Task: estimate the revPBE+D3(BJ) result for rhombohedral NaInO₂ (sodium indate) (#166) (-2% uniaxial strain along [11-20]).
Answer: average electron effective mass 0.30 m₀

Q: What does GGA-PBE give for orthorhombic Sn₃HfO₈ (#65) (-1.5% biaxial strain in the (001) plane)?
A: The ε_s is 15.

Task: estimate the GGA-PBEsol result for monoclinic NiCoRu (#12) (-1.5% uniaxial strain along [010]).
Answer: average DOS within approximately ±0.2 eV of the Fermi level 1.366 states/eV per atom, spin polarisation in the vicinity of the Fermi level -17.15 %, maximum site-projected spin moment 1.380 Bohr magnetons, E_strain 2.611 meV/atom and uniaxial stress σ (positive in tension) -4.940 GPa

Task: estimate the GGA-PBE result for orthorhombic Pb₂SnS₃ (#71) (+4.5% biaxial strain in the (001) plane, other dimensions held).
Answer: calculated band-gap energy 0.2 eV

Task: estimate the GGA-PBEsol result for rhombohedral Zr₃Si₃N₈ (#146).
Answer: average electron effective mass 1.05 m₀

Task: estimate the PET-OMat-S+D3(BJ) (machine-learned potential) result for γ-indium(II) selenide (remark: without LO-TO splitting).
Answer: top zone-centre optical mode 221 cm⁻¹
Experiment gives it a highest zone-centre phonon of 225 cm⁻¹ (γ (3R), single crystal, A1 nonpolar mode, Raman scattering).

Q: What does LDA give for Al2AsSb (P4/mmm) (at 4 GPa) (remark: without LO-TO splitting)?
A: The top zone-centre optical mode is 301 cm⁻¹.

Task: estimate the LDA result for tetragonal Ti₄LaCa₂LiO₁₂ (#139).
Answer: ρ_calc 4.549 g/cm3, average nearest-neighbour interatomic distance 2.057 Å, lattice parameter a 5.397 Å, unit-cell edge length c 15.27 Å and avg. NN distance at the Ca site (12 neighbors) 2.690 Å

Q: What does PBE0 give for trigonal AlGa₃In₂As₆ (#156) (+0.5% biaxial strain in the (0001) plane)?
A: The calculated minimum vertical band gap is 1.458 eV.

Task: estimate the PBE+D4 result for hexagonal ordered In₀.₅Ga₀.₅S (#187).
Answer: volume 24 Å³/atom

Q: What does LDA give for triclinic Ge₄SSeTe₂ (#1)?
A: The formation energy per atom is -0.2 eV atom⁻¹.

Task: estimate the GGA-PBEsol result for tetragonal ZrSc₂MgO₆ (#123).
Answer: lowest optical phonon frequency at Γ (imaginary shown as negative) -291.0 cm⁻¹